Simulation summary

Compound	Symmetry	Method	Result	observed
HgAuSI	Pbcm, #57	HSE06	theoretical min. direct gap 2.81 eV	-
Na2MgCo3O8	C2/m	r2SCAN+U	theoretical min. direct gap 1.81 eV	-
ZnSc2S4	Fd-3m, #227	HSEsol	theoretical min. direct gap 1.43 eV; D_calc 3.34 g cm⁻³; decomposition energy ΔE_d (compound minus competing phases) 2 meV per atom	optical gap 2.1 eV (spinel, optical absorption)
AlF3	P42/mnm	r2SCAN	theoretical min. direct gap 8.90 eV	AlF3 (R-3c): band gap 11.0 eV (approximate value)